First-principles data

At the RPBE ΔSCF on r2SCAN+rVV10 geometries level, a C atom (in C9H9O3Ru; bonded to 2 H, C and Ru; C-C 1.44 Å, C-Ru 2.21 Å) of the adsorbed product of the step Ru(dmbd)(CO)3 → C9H9O3Ru* + H* (Ru(dmbd)(CO)3 dissociates at a C-H bond of one of the diene's methyls; dmbd = 2,3-dimethylbutadiene) on O-covered Pt(111) (0.25 ML, fcc sites, 2×2) (adsorbed at a surface density of 0.94 × 10¹⁴ per cm²) (remark: its lab check passed, but had no case like this; the program warned about the relaxation's electronic state; the product may have lower forms) shows a C 1s core-level binding energy (CLBE, Fermi-level reference, aligned to one measured peak) of 283.25 eV.

At the r2SCAN+rVV10 level, La,Mo co-doped antipolar orthorhombic Pbca ZrO2 with 6.25% La and 3.12% Mo on the cation sites (unstressed, disorder represented by a single Zr29La2MoO64 quasirandom cell) shows an average Bader charge of La of 2.15 e, an average Bader charge of Zr of 2.69 e, an average Bader charge of Mo of 2.85 e and an average Bader charge of O of -1.33 e.

At the B3LYP-D4/C-PCM level, the third transition state for cleavage of the Si–O bond in the SiO2 cluster model SiF3-OSi(OH)3 by HF2⁻ in aqueous solution (2 further explicit waters, etchant at 1 mol/L, associative path; at this point: H transfer) shows a r(Si–O_leaving) of 1.845 Å and a magnitude of the imaginary frequency ν‡ of 348 cm-1.

According to r2SCAN+rVV10, the reaction O-H* + Ta(NtBu)(NEt2)3 → O-Ta(NtBu)(NEt2)2* + HNEt2 (first ligand exchange) on hydroxylated ZrO2 (monoclinic) (-111), 4.5 bridging OH/nm^2 (surface cell area 1.33 nm²) has a length of the newly formed Ta-O bond in the product of 1.93 Å.

At the LAK on r2SCAN geometries level, an O atom (bonded to 3 In and 1 Zn; 3.66 Å from the defect) at an O vacancy holding one H (charge -1; as H on metal; the missing O was bonded to 2 In and 1 Ga; nearest metals In at 1.8 Å, In at 1.8 Å, Ga at 2.1 Å, In at 3.1 Å and Ga at 3.2 Å) in amorphous 4:2:3 indium-gallium-zinc oxide (remark: such values missed their lab check; a learned potential made the glass; it may ionize in a larger cell; metals trap two of the electrons, and in HSE06 such forms are almost never as stable as charge +1; the sign means little, as η is near 1) shows a ¹⁷O C_Q of -2.90 MHz.

According to r2SCAN+rVV10//rev-vdW-DF2, CH3CHCHC on η2-CuAl(001), Al/Cu termination, axes chosen so that b < c < a (remark: the same calculation in rev-vdW-DF2 missed its lab check) has an E_f (vs. CH4(g), H2(g)) of 4.83 eV.

At the DD-r2SCAN + one-dimensional multiphonon theory with HSE06 coupling level, a B_{Be} center in wurtzite BeO (net magnetization 0 μB (q = -3), 1 μB (q = -4), metastable geometry for q = -3) (remark: the same atoms are lower as another defect; an unsure charge correction; the repulsion is overstated; such values missed their lab check badly, and real capture can be far faster) shows an electron trapping cross-section at 300 K, direct multiphonon mechanism, trap charge -3 before capture of 1.7e-23 cm².

According to binary-encounter-Bethe (BEB) theory on G0W0 levels//ωB97X-D3(BJ), gaseous TeO2(OH)2 (name: dihydroxodioxotellurium) (remark: not checked against measurements) has an electron energy at the peak of the ionisation cross section of 90 eV.

According to DFT-HSE06, Rh on Sn's site in rutile SnO2 (P42/mnm) (charge +1, spin 1, about D2h symmetry, nucleus: O with 1 Rh at 1.96 Å and 2 Sn at 2.10 to 2.13 Å, 1.96 Å from the atom with the most spin, mean of 4 alike) has an isotropic hyperfine parameter a for ¹⁷O of -6.29 MHz, a ¹⁷O anisotropic hfi parameter (A∥ − a)/2 of -11.3 MHz, a Voronoi spin population of the atom of 0.122 electrons, an atomic s spin population ρs (PAW sphere) of 0.002 electrons and an integrated p spin density inside the atomic PAW sphere of 0.101 electrons.

At the RPBE-D3//r2SCAN+rVV10 level, atomic N adsorbed on AlN(10-10), with one NH2 on each top Al and one H on each top N (coverage 1.08 per nm²) (remark: not checked against measurements; at best metastable, as a reacted form is lower in r2SCAN+rVV10) shows an adsorbate binding energy Eb (more negative = stronger binding) of -0.21 eV and an adsorption energy per half N2 molecule consumed, free N2 as reference of 4.85 eV.

According to rev-vdW-DF2//r2SCAN+rVV10, the removal of one surface atom as SiF4(g) on HF/Si0.5Ge0.5(100)-p(2×2) (buckled dimers) at 6.5 HF nm⁻², from the clean surface (surface unit cell of 1.23 nm²) (remark: not checked against measurements; a rebuilt layer, which a real surface needn't reach; an upper bound; one random arrangement of the alloy) has an energy of removal at the most favourable site found, using surface ligands where any are needed of 1.92 eV.

According to DD-RSH-CAM, an In_{As} center in monoclinic As2Se3 (P21/c, no. 14) (4e site, 3-fold Se coordination, ⟨d⟩ = 2.42 Å) (remark: a lower state may be missing; a charge may not be stable) has an acceptor level (0/−1) below Ec of 0.19 eV.